DFT results

According to RPBE//rev-vdW-DF2, the elementary step CCHCHCHCC* + * → CCCHCHCC* + H* on Rh(100) has an E_a from the adsorbed reactant of 0.81 eV. At the RPBE//rev-vdW-DF2 level, HCOOH* dissociation to HCOO* + H* on O/Ru(0001) with 5.9 O atoms/nm² (A = 1.02 nm²) shows an E_a from the adsorbed reactant of 0.64 eV, an activation energy of the reverse reaction from the separately adsorbed products of 0.89 eV and a change in apparent activation energy relative to the clean surface, both measured from the gas phase of 0.18 eV. At the RPBE//rev-vdW-DF2 level, breakdown of COOH already adsorbed on iridium (100) into CO* and OH* shows an E_a from the adsorbed reactant of 0.51 eV.